hydrolysis of the B–O bond in the B2O3 cluster model B(OH)2-OB(OH)2 by H2O in aqueous solution, 3 further explicit waters, in pure water, associative path | LC-ωPBE-D3(BJ)/SMD//B3LYP-D4 (remark: this method missed its lab check) | Gibbs free energy of the reactant complex relative to the separated reactants at 25 °C: 11.4 kJ/mol | first transition-state free energy referenced to the reactants at infinite separation (boron–oxygen bond formation, 25 °C): 41.9 kJ/mol | relative free energy ΔG of the adduct IM1 at 25 °C (separated reactants taken as zero): 29.7 kJ/mol | Gibbs free energy change from the separated reactants to the second intermediate, an adduct, at 25 °C: 42.9 kJ/mol | free energy of adduct intermediate IM3 with respect to the isolated reactants at 25 °C: 46.3 kJ/mol | Gibbs free energy change at 25 °C on going from the separated reactants to transition state 4 (breaking of the B-O bond): 49.0 kJ/mol